{"compound": "CaInF3", "space_group": "R3m", "method": "r²SCAN", "r2SCAN electronic dielectric constant": 3.07}
{"compound": "TlPaO3", "space_group": "Pm-3m", "method": "r²SCAN", "r2SCAN electronic dielectric constant": 5.54}
{"compound": "RbBr2", "space_group": "I4/mmm", "method": "r²SCAN", "r2SCAN electronic dielectric constant": 3.79}
{"compound": "dolomite CaMg(CO3)2", "space_group": "R-3", "method": "r²SCAN", "r2SCAN electronic dielectric constant": 2.66}
{"compound": "Zn2GeSiAs4", "space_group": "P2221", "method": "r²SCAN", "r2SCAN electronic dielectric constant": 12.00}
{"compound": "Rb2Sn2O3", "space_group": "R-3m", "method": "r²SCAN", "r2SCAN electronic dielectric constant": 4.55}
{"compound": "Sr2(NO3)(OH)3", "space_group": "P-62m", "method": "r²SCAN", "r2SCAN electronic dielectric constant": 2.70}
{"compound": "CaI2", "space_group": "Fd-3m", "method": "r²SCAN", "r2SCAN electronic dielectric constant": 3.49}
{"compound": "AlTaO4", "space_group": "C2/m", "method": "r²SCAN", "r2SCAN electronic dielectric constant": 3.65}
{"compound": "NaI", "space_group": "P63/mmc", "method": "r²SCAN", "r2SCAN electronic dielectric constant": 2.70, "experimental value": "NaI (NaCl structure, Fm-3m): electronic permittivity = 2.91 (square of refractive index)"}
{"compound": "CaMgMo2O8", "space_group": "P-3m1", "method": "r²SCAN", "r2SCAN electronic dielectric constant": 3.07}
{"compound": "NaP5", "space_group": "P21/m", "method": "r²SCAN", "r2SCAN electronic dielectric constant": 8.61}
{"compound": "double perovskite Ca2AlTaO6", "method": "r²SCAN", "r2SCAN electronic dielectric constant": 4.00}
{"compound": "Cs3(PF6)2Br", "space_group": "R-3c", "method": "r²SCAN", "r2SCAN electronic dielectric constant": 2.04}
{"compound": "HgXe3", "space_group": "P63/mmc", "method": "r²SCAN", "r2SCAN electronic dielectric constant": 2.64}
{"compound": "Ca4YO(BO3)3", "space_group": "Cm", "method": "r²SCAN", "r2SCAN electronic dielectric constant": 3.02}